Simulation summary

## the gas-phase reaction ZnH(vinyl) → ZnH2 + C2H2
transition-state theory on ωB97M-V//PBE0-D3(BJ) results
remark: not checked against measurements
log10 of the high-pressure-limit rate constant in s⁻¹ at 200 °C: -12.3
log10 of the high-pressure-limit rate constant in s⁻¹ at 300 °C: -7.8
log10 of the high-pressure-limit rate constant in s⁻¹ at 400 °C: -4.6

## gas-phase reaction Mo(OEt)5 → Mo(OH)(OEt)4 + C2H4
transition-state theory on r²SCAN-D4//PBE0-D3(BJ) results
remark: not checked against measurements
log10 of the high-pressure-limit rate constant in s⁻¹ at 200 °C: -12.0
log10 of the high-pressure-limit rate constant in s⁻¹ at 300 °C: -7.5
log10 of the high-pressure-limit rate constant in s⁻¹ at 400 °C: -4.4